With vdW-DF3-opt1, we obtain for a thin film exposing the (100) face of Pb2SnS3 (around 8 Å thick, {110} surface in the parent cubic setting, substitutional Zn on the outermost Pb sites) a valence band maximum below the vacuum level of 5.15 eV.
Calculations on monoclinic Li5PbNb2O8 (space group P2) (two solute atoms far from each other) with r2SCAN meta-GGA yield a unit-cell parameter a of 6.178 Å, a b-axis length of 6.877 Å, a unit-cell parameter c of 8.572 Å and a d_min(Pb–Pb) of 5.117 Å.
Calculations on Zr substituting for Nb in Nb3Mo5 (space group Im-3m) (1 in 12) with r2SCAN+SOC yield a DOS within ~0.4 eV of E_F of 0.573 states/eV per atom.
Calculations on monoclinic RbMgMnCl6 (100) (space group C2) (13.0-Å-thick slab) with HSEsol yield a magnetic moment of 0.44 μB per atom.